DFT results

| Compound | Space group | Case | Functional | Remark | Result | expt. |
|---|---|---|---|---|---|---|
| Ga5AlAs4Sb2 | Pmm2, No. 25 | with the lattice vectors of Ga5AlP4Sb2 | MACE-MPA-0 (machine-learned potential) | - | softest optical mode frequency at q = 0 (negative if unstable) 42.13 cm-1 | - |
| barium lead fluoride Ba2PbF6 | Immm, No. 71 | - | SevenNet-l3i5+D3(BJ) (machine-learned potential) | - | softest optical mode frequency at q = 0 (negative if unstable) 16.31 cm-1 | - |
| ordered CaIn1.5Ga0.5Te4 | Pm, No. 6 | (010) plane strained biaxially by +3.6% | PET-OMat-S (machine-learned potential) | - | softest optical mode frequency at q = 0 (negative if unstable) 21.20 cm-1 | - |
| Ca2Zr3O8 | C2/m | - | HSE06 | - | softest optical mode frequency at q = 0 (negative if unstable) 112.7 cm-1 | - |
| beryllium silver vanadium oxide BeAgVO4 | I-4, No. 82 | - | PBEsol | - | softest optical mode frequency at q = 0 (negative if unstable) 68.31 cm-1; orientationally averaged electronic relative permittivity εr,∞ 4.639; direction-averaged n(0) 2.154; birefringence Δn (ne − no) -0.280 | - |
| K4BaSnSe2Te2 | Pm, No. 6 | - | PET-OMat-S+D3(BJ) (machine-learned potential) | - | softest optical mode frequency at q = 0 (negative if unstable) 24.99 cm-1 | - |
| indium gallium aluminum antimonide InGa3Al2Sb6 | Cm, No. 8 | - | PBEsol | - | softest optical mode frequency at q = 0 (negative if unstable) 31.92 cm-1 | - |
| cubic BaF2 | Fm-3m | -1.6% biaxial strain in the (110) plane | PBEsol | - | softest optical mode frequency at q = 0 (negative if unstable) 184.2 cm-1; κl,avg (300 K) 7.736 W m⁻¹ K⁻¹; Tr(κL)/3 at 300 K with zero isotopic mass variance 7.758 W m⁻¹ K⁻¹ | unstrained BaF2 (Fm-3m): thermal conductivity 0.109 W/(cm K) (single crystal, 305 K) |
| hafnium palladium silicide Hf2PdSi2 | Immm, No. 71 | - | r2SCAN | - | softest optical mode frequency at q = 0 (negative if unstable) 118.7 cm-1 | - |
| ordered BaZnSi0.5Ge0.5 | P-6m2, No. 187 | - | r2SCAN | - | softest optical mode frequency at q = 0 (negative if unstable) 66.23 cm-1 | - |
| Heusler Co2MnGa | - | - | PET-OMat-S (machine-learned potential) | - | softest optical mode frequency at q = 0 (negative if unstable) 225.1 cm-1 | - |
| β-PbO2 | P4_2/mnm, No. 136 | uniaxial [100] strain of -1.5% | LDA | doubtful: the cells may differ in a second way, such as a distortion that only some of them made, so their differences needn't come from the stated change | softest optical mode frequency at q = 0 (negative if unstable) 89.18 cm-1 | - |
| intermetallic BaPdCuGa | R3m, No. 160 | - | PET-MAD-S 1.6 (machine-learned potential) | - | softest optical mode frequency at q = 0 (negative if unstable) 56.43 cm-1 | - |
| strontium zinc silicide SrZnSi3 | I4mm, No. 107 | - | HSE06 | - | softest optical mode frequency at q = 0 (negative if unstable) 107.8 cm-1 | - |
| lutetium copper selenide LuCuSe2 | R-3m, No. 166 | - | r2SCAN | - | softest optical mode frequency at q = 0 (negative if unstable) 59.61 cm-1 | - |
| Ba2La4SO7 | R3m, No. 160 | (0001) plane strained biaxially by +3% | PBEsol | - | softest optical mode frequency at q = 0 (negative if unstable) 52.73 cm-1 | - |